Within PBE, the (11-20) facet of trigonal Ga2NP [P3m1, no. 156] (film thickness 7.1 Å) is found to have a surface energy of 0.30 J/m2.

The (100) facet of monoclinic TiMo5 [P2/m, no. 10] (film thickness 10.9 Å) was studied in EAM (force field), where its surface energy equals 2.59 J/m2.

In experiments on Ge (Fd-3m), the bulk modulus is 77.2 GPa (diamond, 298 K). Within Tersoff (force field), diamond-cubic Ge [Fd-3m] is found to have a bulk modulus of 76 GPa.

The (010) facet of orthorhombic W5Mo [Cmmm, no. 65] (film thickness 6.8 Å) was studied in rSCAN, where its computed band gap equals 0.00 eV.